First-principles data

| Formula | System | Method | Remark | E_seg vs. substitutional solute in bulk Au (E_seg < 0: segregation favored) [eV] |
|---|---|---|---|---|
| Sn solute at the Σ9(221)[1-10] STGB in fcc Au | Au-site substitution, d = 2.5 Å from the GB plane, GB area per solute 0.77 nm² | r2SCAN | this method missed its lab check | -0.27 |